Simulation summary

1. Mo5NbTi2 in I4/mmm, No. 139, neutral Nb_Mo (next to 8 Mo), 32-atom supercell, elemental reference states: AM05 (remark: doubtful: it includes the strain energy of another functional's geometry) energy of formation 0.00 eV
2. AsCoO4 in Pnc2, No. 30, neutral Co_As, 48-atom supercell, elemental reference states: r²SCAN energy of formation 0.97 eV
3. Ti6Ga2C in Fm-3m: PBEsol a-axis lattice constant 8.101 Å, ρ_calc 5.481 g/cm^3, average nearest-neighbor distance 2.245 Å, average distance between Ga and its 12 nearest neighbours 2.864 Å
4. Cu2GeSTe2 in Cm, No. 8, neutral V_Ge, 30-atom supercell, elemental reference states: PBEsol energy of formation 1.06 eV
5. Hf3Pt4Si4 in C2/m, No. 12, Ge_Si (next to 3 Hf and 6 Pt), 1 out of 12: r²SCAN substitution energy 0.80 eV
6. Ti3Ru2Cu in P4/mmm, (110) surface, 8.6 Å film: HSE06 (remark: doubtful: it includes the strain energy of another functional's geometry) surface energy γ 2.41 J/m2
7. Au6BaCaMg4 in I4/mmm, No. 139: TPSS computed Eg 0.00 eV
8. Ca2IrPdN2 in Pmmm: PBEsol average DOS within approximately ±0.4 eV of the Fermi level 0.420 states/eV per atom
9. IrNi3Y2 in R-3m, No. 166, Co_Ir, 1 out of 4: PBEsol substitution energy 1.23 eV
10. GeMn2Pt in P4/mmm, No. 123, Zn_Ge, 1 out of 8: PBEsol (remark: doubtful) total magnetic moment per cell 40.95 μB
11. CuPt2 in Cmcm, No. 63, (100) surface, film thickness 3.8 Å: HSE06 computed Eg 0.00 eV
12. InO4V, (001)-oriented film, around 7 angstroms thick, outermost oxygen swapped out for sulfur: LDA workfunction 5.37 eV
13. Ga4IrRh2Sr in R-3m, No. 166, Na_Sr, 1 out of 4: r2SCAN+SOC average DOS within approximately ±0.4 eV of the Fermi level 0.348 states/eV per atom
14. Co2Ni3Cu2 in Cm: v2-sregTM computed Eg 0.00 eV
15. Br2Cl4Cs2Sn in I4/mmm, No. 139: N12 average ε∞ 2.769, n_avg (long-wavelength limit, mean over directions) 1.664
16. MoNbTe8V2 in Pmm2, No. 25, neutral H_i, 24-atom supercell, elemental reference states: rVV10 energy of formation -0.37 eV